Simulation summary

We ran r2SCAN+rVV10 on methoxo(methyl)bis(methylcyclopentadienyl)hafnium adsorbed on a full inhibitor layer of acetylacetone (enol) (bound by Hacac → C5H7O2* + ½ H2; 2.5 per nm²), less one molecule per cell, on pristine Ru(0001) (cell footprint 1.57 nm²) and found that its shortest distance from the molecule's C to the surface's Ru is 2.71 Å, its z(Hf, precursor) − z(top heavy atom, undisturbed layer) is 2.3 Å and its Q_Bader(adsorbate) is 0.03 e.
When a Zn atom (neighbours O at 1.89, 1.99 and 2.11 Å; H at 1.66 Å; nearest metal Ga at 2.74 Å; 1.66 Å from the defect) at interstitial H (charge -1; as H on metal; nearest metals Zn at 1.7 Å, In at 2.1 Å, Ga at 2.2 Å, In at 3.2 Å and In at 3.7 Å) in a-InGaZnO (In:Ga:Zn = 4:1:1) is calculated with r²SCAN (remark: not checked against measurements; a learned potential made the glass; usually not the lowest form at this charge; includes a lasting rearrangement of the glass; without the cell's charged background, about 0.2 eV higher per unit of positive charge; with the core hole its sign may differ), the Zn 1s binding energy shift without final-state effects, relative to the Zn average in the defect-free film is 0.63 eV and the initial-state Zn 1s core-level binding energy shift relative to the same atom in the defect-free structure is 0.74 eV.